First-principles data

## TaW₃ (Ama2, orthorhombic)
rMS-RPBEl results
calculated bandgap energy: 0.0 eV

## Mo (Im3̄m, cubic)
DFT-PBEsol results
bulk elastic modulus: 280 GPa
measured: bulk modulus 272.5 GPa (300 K)

## MoW (Fd3̄m, cubic)
DFT-r2SCAN results
Drude plasma energy ħω_p averaged over directions: 7.483 eV
orientation-averaged ρλ product: 8.332 10⁻¹⁶ Ω m²

## BrCl₅Cs₂Pu (Cm, monoclinic)
PET-OMat-S (machine-learned potential) results
E_form: -2.1 eV per atom

## AgBiCu (C2/m, monoclinic)
DFT-PBEsol results
average volume per atom: 20 Å^3/atom

## O₄SiTi (Cmmm, orthorhombic)
DFT-PBEsol results
E_form: -2.9 eV per atom

## CuHfZn (P6̄m2, hexagonal)
DFT-r2SCAN results
basal-plane ρλ: 11.85 10⁻¹⁶ Ω m²
(ρλ)_c: 5.456 10⁻¹⁶ Ω m²

## Ag2Sb2Se3S3 (Cm)
DFT-HSE06 results
calculated bandgap energy: 0.0 eV